When SnSi3O8 in Pmm2 (-1% uniaxial strain along [001]) is calculated with PBE, the hole mass (harmonic mean over directions) is 1.464 m_e, the energy relative to the unstrained cell is 1.386 meV/atom and the uniaxial stress, positive in tension is -4.859 GPa.